TaCoTe5 (space group #63), 2D form, 2 layers thick by r2SCAN+rVV10 -> work function Φ 5.06 eV
MoW3Ru10Cu2 (space group #44) by DFT (PBEsol) -> calculated band-gap energy 0.00 eV
V2Ni3(0 0 1) surface (space group #63), 8.2 Å slab by DFT (PBEsol) -> mean nearest-neighbor separation 2.389 Å, film thickness measured between the outermost atomic centers 6.014 Å, minimum atomic pair distance r_min 2.374 Å
Fe5Al4Si (space group P4/mmm), (101) surface, 11.0 Å film by rMS-RPBEl -> electronic DOS in a window of about ±0.2 eV centered on the Fermi energy 0.691 states/eV per atom, degree of spin polarisation around EF -26.96 %, highest spin moment of any atom 2.853 μ_B
Cu2HfP2 (space group #164) by MS-PBEl -> electronic DOS in a window of about ±0.2 eV centered on the Fermi energy 0.120 states/eV per atom
silver chloride(11-20) surface (space group #160), 6.3 Å slab by DFT (PBEsol) (remark: doubtful: the cells may differ in a second way, such as a distortion that only some of them made, so their differences needn't come from the stated change) -> surface energy γ 0.06 J/m2
Mn2Ti3O8 (space group #12) by DFT (PBEsol) (remark: not the ground state) -> calculated band-gap energy 0.54 eV
Ni3Cu2Al (space group #147), neutral interstitial H (H_i), 36-site supercell, all Δμ = 0 relative to the elemental phases by DFT (r2SCAN) -> defect formation enthalpy ΔHf -0.45 eV
Cd2InAl3O8 (space group #8), Au substituting for Cd (AuCd) (site 2 of 2), 1 in every 4 substituted by WC (remark: doubtful) -> calculated widest gap in the density of states around EF 0.838 eV
Hf2TiS5Se, sheet by hybrid DFT (HSE06) -> calculated widest gap in the density of states around EF 1.354 eV, calculated E_gap (HOMO-LUMO) 1.354 eV
WNi12Zn3 (space group #123), Co substituting for Ni (CoNi) (site 4 of 5), 4.17% Co doping by DFT (PBEsol) -> electronic DOS in a window of about ±0.4 eV centered on the Fermi energy 1.010 states/eV per atom, degree of spin polarisation around EF -28.82 %, total magnetic moment per cell 5.772 μ_B, highest spin moment of any atom 0.424 μ_B
zinc aluminate spinel (space group #227) by DFT (PBEsol) -> heat of formation -2.74 eV/atom [expt.: formation enthalpy = -3.0668 eV/atom (298 K)]
CuZn2Al (space group #59) by vdW-DF3-opt1 -> calculated band-gap energy 0.00 eV
Zr5P2S4 (space group #166), As substituting for P (AsP), 1 in every 6 substituted by DFT (r2SCAN) -> electronic DOS in a window of about ±0.4 eV centered on the Fermi energy 0.346 states/eV per atom
SnSi6C(0 1 0) surface (space group #8), 7.3 Å slab by TM -> electron affinity 4.50 eV
rhombohedral barium bismuthate, Se substituting for Bi (SeBi) (site 2 of 2), 1 in every 6 substituted by DFT (LDA) -> calculated widest gap in the density of states around EF 0.615 eV, calculated E_gap (HOMO-LUMO) 0.000 eV
Sc2PtSn, slab cut parallel to the (110) plane, thickness: approx. 9 Å, indexing: ordered cell, substitution: Y for outermost Sc by DFT (r2SCAN) -> work function Φ 3.33 eV
Sc5ZrSb6(0 1 0) surface (space group #12), 18.4 Å slab by DFT (r2SCAN) -> surface energy γ 1.09 J/m2
Nb2RhS6, sheet by mBEEF -> electronic DOS in a window of about ±0.4 eV centered on the Fermi energy 0.252 states/eV per atom
cobalt pyrophosphate(0 1 0) surface (space group #14), 4.8 Å slab by hybrid DFT (HSE06) (remark: not the ground state) -> ionisation energy 7.85 eV
NiAs-type palladium monotelluride(10-10) surface, 3.6 Å slab by SCAN+rVV10 -> electronic DOS in a window of about ±0.2 eV centered on the Fermi energy 0.585 states/eV per atom
Ga4Al2N5P (space group #8), neutral antisite Ga on the Al sublattice (GaAl) (next to 4 N), 36-site supercell, all Δμ = 0 relative to the elemental phases by MACE-MPA-0 (machine-learned potential) -> defect formation enthalpy ΔHf 1.77 eV
IrRhZn4Si2, slab cut parallel to the (11-20) plane, ~8 Å thick, outermost Ir replaced by Ru by DFT (PBEsol) -> work function Φ 4.82 eV
Nb3VRu4 (space group P4/mmm), neutral V vacancy, 32-atom cell, from the pure elements by hybrid DFT (HSE06) (remark: doubtful: it includes the strain energy of another functional's geometry) -> defect formation enthalpy ΔHf 2.74 eV
MgY2Ag, (110) film, about 10 Å thick, with Cd for the outermost Ag by MS-B86bl -> electronic DOS in a window of about ±0.2 eV centered on the Fermi energy 1.041 states/eV per atom
InGaTeS (space group #6) by B3PW91 (remark: doubtful: it includes the strain energy of another functional's geometry) -> alloy formation enthalpy from the R3m parent compounds Ga2TeS and In2TeS 13.66 meV per atom
NiHfP2 (space group #129), Al substituting for Ni (AlNi), 1 in every 8 substituted by DFT (r2SCAN) -> unit-cell parameter a 3.568 Å, lattice parameter c 8.977 Å, doped-site bond distance d_avg, averaged over the 8 nearest neighbours 2.412 Å, atomic volume change ΔΩ/Ω0 1.039 %
beta1-K2ThF6, O substituting for F (OF) (10-fold site), 5.56% O doping by DFT (r2SCAN) -> total magnetic moment per cell 1 μ_B, highest spin moment of any atom 0.899 μ_B
strontium selenite(1 0 0) surface (space group #11), 12.6 Å slab by DFT (r2SCAN) -> ionisation energy 5.37 eV
Zr2Ti3Ge4(0 1 0) surface (space group #14), 6.9 Å slab by DFT (LDA) -> electronic DOS in a window of about ±0.2 eV centered on the Fermi energy 0.978 states/eV per atom
Cs2NiCl5(1 0 0) surface (space group #107), 10.8 Å slab by hybrid DFT (HSE06) -> surface energy γ 0.11 J/m2
Ca4Mg (space group I4/m), (110) surface, 20.3 Å film by HISS (remark: doubtful: it includes the strain energy of another functional's geometry) -> surface energy γ 0.49 J/m2